Computed values

IrSnSe in P2_1/c, No. 14 by r²SCAN+rVV10 => density 10.61 g/cm³, energy above competing phases 60 meV/atom, cohesive energy 4.95 eV/atom
gallium(III) sulfide in I4_1md, No. 109, no spin by DFT (r2SCAN) => density 3.19 g/cm³, cohesive energy 3.68 eV/atom; vs measured: Ga2S3 (Cc): density 3.7 g/cm³, cohesive energy 3.92 eV per atom (heats of formation)
MoCa6O8 in Fm-3m, No. 225 by DFT (r2SCAN) => density 3.64 g/cm³, energy above competing phases 34 meV/atom, cohesive energy 5.72 eV/atom
osarsite (OsAsS) by DFT (r2SCAN) => density 10.02 g/cm³, energy above competing phases -49 meV/atom, cohesive energy 5.05 eV/atom; vs measured: density 10.03 g/cm³ (arsenopyrite type, 298 K, X-ray density)
SnMo5O8 in P21/c by r²SCAN+U => density 6.57 g/cm³, energy above competing phases 259 meV/atom
Zn2Cu2Li in I4/mmm, No. 139 by DFT (r2SCAN) => density 6.86 g/cm³, energy above competing phases 39 meV/atom, cohesive energy 2.57 eV/atom, states at Fermi level 0.25 per eV per atom
Au2ZnO4 in I4_1/amd, No. 141 by DFT-PBEsol => density 8.79 g/cm³, energy above competing phases 99 meV/atom
SrSn3Se4 in Pm by r²SCAN+rVV10 => density 5.69 g/cm³, energy above competing phases 31 meV/atom, cohesive energy 3.82 eV/atom
BiAg3Te4 in R3m, No. 160 by r²SCAN+rVV10 => density 6.91 g/cm³, energy above competing phases 113 meV/atom, cohesive energy 2.77 eV/atom, states at Fermi level 0.54 per eV per atom
NiFe2O4 in P4122 by r²SCAN+U+rVV10 => density 5.38 g/cm³, energy above competing phases -24 meV/atom; vs measured: NiFe2O4 (spinel, Fd-3m): density 5.38 g/cm³ (X-ray density)
aurostibite (gold diantimonide) by r²SCAN+rVV10 => density 9.73 g/cm³, energy above competing phases -48 meV/atom, cohesive energy 3.19 eV/atom, states at Fermi level 0.40 per eV per atom; vs measured: density 9.98 g/cm³ (aurostibite, synthetic)
Co21Ge2B6 in Fm-3m by DFT (r2SCAN) => density 8.59 g/cm³, energy above competing phases 27 meV/atom, cohesive energy 5.08 eV/atom, states at Fermi level 0.78 per eV per atom
ZnBa2O3 in C2/c, No. 15 by DFT-PBEsol => density 6.33 g/cm³, energy above competing phases -32 meV/atom
Al2Mg2O5 in Ima2, No. 46 by DFT (r2SCAN) => density 3.48 g/cm³, energy above competing phases 141 meV/atom, cohesive energy 5.81 eV/atom
AlCr4 in I4/m, No. 87 by DFT (r2SCAN) => density 5.91 g/cm³, energy above competing phases -21 meV/atom, cohesive energy 3.62 eV/atom
Cs2P3 in Fmmm, No. 69 by r²SCAN+rVV10 => density 3.40 g/cm³, energy above competing phases -59 meV/atom, cohesive energy 3.06 eV/atom
scandium monochloride in R-3m, No. 166 by rev-vdW-DF2 => density 2.92 g/cm³, energy above competing phases 25 meV/atom, states at Fermi level 0.97 per eV per atom
Cu3PdLa4 in Pm, No. 6 by DFT (r2SCAN) => density 7.09 g/cm³, energy above competing phases 7 meV/atom, cohesive energy 4.27 eV/atom, states at Fermi level 0.94 per eV per atom
RuSn8Pt7S8 in P1, No. 1 by DFT (r2SCAN) => density 9.50 g/cm³, energy above competing phases 57 meV/atom, cohesive energy 4.58 eV/atom
FeScC2 in P4/nmm, No. 129, no spin by DFT (r2SCAN) => density 5.16 g/cm³, cohesive energy 6.18 eV/atom, states at Fermi level 0.719 per eV per atom
PdNb2 in Fmmm, No. 69 by DFT (r2SCAN) => density 9.64 g/cm³, energy above competing phases -16 meV/atom, cohesive energy 5.90 eV/atom, states at Fermi level 0.66 per eV per atom
Sn3Ti5 in Pnma, No. 62, no spin by r²SCAN+rVV10 => density 6.53 g/cm³, cohesive energy 4.77 eV/atom, states at Fermi level 0.793 per eV per atom
strontium samarium oxide in Fd-3m, No. 227 by hybrid DFT (HSE06) => density 6.02 g/cm³, energy above competing phases 25 meV/atom
lutetium in P6_3/mmc, No. 194, no spin by r²SCAN+rVV10 => density 10.21 g/cm³, cohesive energy 4.56 eV/atom, states at Fermi level 1.604 per eV per atom; vs measured: Lu (hcp, P63/mmc): cohesive energy 102.2 kcal/mol (heat of sublimation); Lu (hexagonal, P63/mmc): density 9.84 g/cm³ (298 K)